DFT results

Formula, Symmetry, System, Theory, Remark, Result
A-La2O3, -, "copper at the lanthanum position, net spin 1 μB at charge +1 and 0 μB at charge 0", DD-r2SCAN, it has rearranged away from the named sites; the same atoms are lower as another defect; the host also self-traps holes; such values missed their lab check, "Eem^vert (h⁺ capture, initial q = 0) 0.16 eV; vertical excitation energy from the VBM to the defect level, initial charge state +1 2.40 eV"
monoclinic HfO2, #14, "tantalum at the hafnium position neighboring hydrogen at an interstitial site, net spin 0 μB at charge 0 and 1 μB at charge -1", DD-r2SCAN, the host also self-traps holes; such values missed their lab check, "Eem^vert (h⁺ capture, initial q = -1) 4.46 eV; vertical excitation energy from the VBM to the defect level, initial charge state 0 6.32 eV"
diamond cubic Si, Fd-3m, "Ir on Si's site, net spin 0 μB at charge +1 and 1 μB at charge 0", DD-r2SCAN, such values missed their lab check, "vertical emission energy for radiative electron capture at charge state +1 0.42 eV; Franck-Condon photoionization energy for electron release from charge 0 0.71 eV; Eem^vert (h⁺ capture, initial q = 0) 0.44 eV; vertical excitation energy from the VBM to the defect level, initial charge state +1 0.72 eV"